Calculated properties

Calculations on Pb4Zr3O10 (space group I4/mmm) with r2SCAN+rVV10 yield an electron band mass of 0.42 m_0.

With OFR2, we obtain for Ag2CdMg (space group Fm-3m) a calculated VBM–CBM gap of 0.0 eV.